Simulation summary

We ran HSE on TiHf₂NbO₈ [P1, No. 1] and found that its density of states within about 0.4 eV of the Fermi energy is 0.063 states/eV per atom, its spin polarization P close to the Fermi level is 76.84 % and its largest on-site spin moment is 0.677 Bohr magnetons.